Computed values

Within DFT (r2SCAN), Pd16B3 (310) [C2/c, no. 15] (remark: on (310), C next to Pd, O to B and Pd) is found to have a r2SCAN final-state (FS) energy of CO2 split into neighbouring adsorbates of -0.97 eV.
Within DFT (r2SCAN), In5Te (20-1) [Cm, no. 8] (remark: on the In side of (20−1), nearest to In) is found to have a r2SCAN final-state (FS) energy of CO2 split into neighbouring adsorbates of 0.59 eV.